Calculated properties

InGa<sub>2</sub>P<sub>2</sub>Sb (Imm2)
functional: HSE
calculated smallest direct gap: 0.810 eV

Bi<sub>2</sub>Sb<sub>4</sub>SeTe<sub>8</sub> (P3m1), neutral Cu in an interstitial position (Cu<sub>i</sub>), periodic cell with 45 atoms
functional: HSE06+D3(BJ)
calculated widest gap near the Fermi level: 0.544 eV
calculated gap between filled and empty levels: 0.000 eV

Eu<sub>2</sub>CN<sub>2</sub>Cl<sub>2</sub> (C2/m), (100) face, slab thickness = 4.7 Å
functional: HSE
remark: doubtful: it includes the strain energy of another functional's geometry
surface energy: 0.62 J/m²

scheelite-type LuVO4 (I41/a)
functional: BEEF-vdW
calculated widest gap near the Fermi level: 2.589 eV
calculated gap between filled and empty levels: 2.589 eV
experiment: LuVO4 (I41/amd): band gap = 3.8 eV (single crystal)